Computed values

1. vapor-phase conversion of Rh(CH<sub>2</sub>CHCH<sub>2</sub>)(CO)<sub>2</sub> into RhH(CH<sub>2</sub>CHCH<sub>2</sub>)F(CO)<sub>2</sub> via HF oxidative addition: transition-state theory with Eckart tunneling on ωB97M-V//ωB97X-D3(BJ) (remark: this method missed its lab check on rates; may be far slower at low pressure) log10 of the per-collision reaction probability at 100 °C in the high-pressure limit -25.2, log10 of the per-collision reaction probability at 200 °C in the high-pressure limit -20.7, log10 of the per-collision reaction probability at 300 °C in the high-pressure limit -17.7, log10 of the per-collision reaction probability at 400 °C in the high-pressure limit -15.6
2. amorphous phase of Al<sub>3</sub>O<sub>3</sub>N, one N2 molecule, at one cell's bottleneck, in a ring of 5 Al, 2 N and 3 O atoms, centred 2.01 Å from the nearest atom of the undisturbed glass, closest contact N to O 2.15 Å: rev-vdW-DF2 on r2SCAN+rVV10 geometries (remark: not checked against measurements; a learned potential made the glass; bonds of the glass change; for the intact gas, which may also react with the glass; the gas is partly an ion, which semilocal DFT favours; a lower path may be missing) overall permeation barrier along the optimal minimum-energy path (MEP) through the glass, referenced to the isolated gas species 5.49 eV, diffusion barrier (highest point on the lowest-barrier path through the glass, relative to the lowest-energy site) 3.41 eV
3. MoP [P-6m2, no. 187], self-supporting film (orientation (10-10), thickness 1.12 nm), 8 atomic layers, unlike faces with the top one P-terminated, with 9.7 O atoms/nm² adsorbed in an ordered layer on the top face, 300 K, current along [1-210]: PBEsol on rescaled r2SCAN geometries (remark: not checked against measurements) width-normalised ballistic conductance for a chemical potential shift of -0.2 eV 7.23 G₀/nm, width-normalised ballistic conductance for a chemical potential shift of -0.1 eV 7.25 G₀/nm, width-normalised ballistic conductance for a chemical potential shift of +0.1 eV 7.56 G₀/nm, width-normalised ballistic conductance for a chemical potential shift of +0.2 eV 7.44 G₀/nm
4. RuSi [Pm-3m, no. 221], Ni diffusion by exchange with a vacancy, on Si's site, paired with a vacancy of Si: optB86b-vdW on r2SCAN geometries (remark: not checked against measurements; activation energies built on it missed their lab check) migration barrier in all three dimensions 2.71 eV, E<sub>saddle</sub>,max (solute hops) − E<sub>min</sub> (solute–vacancy pair) 2.71 eV
5. bare Cu2O(111), reaction Si2Cl6 → SiCl3* + SiCl3* (dissociative adsorption; SiCl3 = trichlorosilyl), 1.24 nm² cell: HSE06-D3(BJ)//r2SCAN+rVV10 (remark: not checked against measurements; other bonds change too) E<sub>rxn</sub> of the product vs. separated reactants -3.13 eV
6. vapor-phase exchange reaction [Ta(N(CH<sub>3</sub>)<sub>2</sub>)5] + SiH<sub>2</sub>Cl<sub>2</sub> → [TaH(N(CH<sub>3</sub>)<sub>2</sub>)4] + SiHCl<sub>2</sub>N(CH<sub>3</sub>)<sub>2</sub>: PBE0-D3(BJ)//ωB97X-D3(BJ) (remark: not checked against measurements) 298 K enthalpy of the transition structure for elementary step 2 of 2 on the singlet PES relative to infinitely separated reactants -2.7 kJ mol⁻¹
7. CH<sub>2</sub>NH(ads) → CH<sub>2</sub>N(ads) + H(ads) on Al/Cu-terminated η2-CuAl(001) in the b < c < a axis setting: RPBE//rev-vdW-DF2 forward barrier E<sub>a</sub>,fwd, referenced to the adsorbed reactant 1.74 eV, apparent activation energy relative to the gas-phase reactant 0.24 eV
8. an O vacancy near the interface of amorphous La2O3 on amorphous SiO2, 5.9 Å into the amorphous SiO2 from interface 1, total charge +1, reaction: Si-H-Si → Si-Si + H on a nearby anion: HISS (remark: one path at one site in one model; the products have a lower arrangement; not checked against measurements) reverse barrier 1.35 eV, energy change of the reaction (products minus reactants) 1.21 eV
9. Pt atom dissolved interstitially in amorphous W<sub>50</sub>Si<sub>20</sub>N<sub>30</sub>, relaxed from the largest voids, mean over sites: RPBE on r2SCAN geometries (remark: not checked against measurements; a learned potential made the glass) incorporation energy with respect to bulk Pt -0.09 eV
10. Ge–Ge bond scission by OH⁻ in water for the germanium model cluster GeH<sub>2</sub>(GeH<sub>3</sub>)–GeH<sub>3</sub>, no further explicit waters, etchant at 1 mol/L, associative path: PBE0-D3(BJ)/SMD//B3LYP-D4 (remark: this method missed its lab check; the change with temperature is unreliable; with so few waters the barrier may be far off; ωB97M-V's barriers for Ge and SiGe are far above those from measured etch rates) log₁₀(k<sub>TST</sub>/s⁻¹) per bond (80 °C, [etchant] = 1 M) 2.3
11. initially bare Ru(10-10), after adsorbing 13.1 S per nm², reaction 1/2 S2(g) → S(surface), 0.92 nm² cell: RPBE//r2SCAN+rVV10 (remark: r2SCAN+rVV10 missed its lab check; a rebuilt layer, which a real surface needn't reach; r2SCAN+rVV10's magnetism here may be an artefact) avg. reaction energy, zero to current coverage -1.82 eV, mean energy change of the reaction on going from 8.7 nm⁻² to this coverage -0.09 eV
12. first TS on the Si–Ge cleavage pathway for water attack on the SiGe model cluster Si(GeH<sub>3</sub>)(OH)<sub>2</sub>-GeH<sub>3</sub> in aqueous solution, 1 further explicit water, in pure water, direct path with no adduct; at this point: Si-O forms, Si-Ge breaks and H transfer: B3LYP-D4/C-PCM Si–Ge(leaving group) distance 3.297 angstrom, magnitude of the imaginary vibrational frequency 282 cm^-1, r(Si–O, forming) 1.732 angstrom, forming bond–leaving group bond angle 174 degrees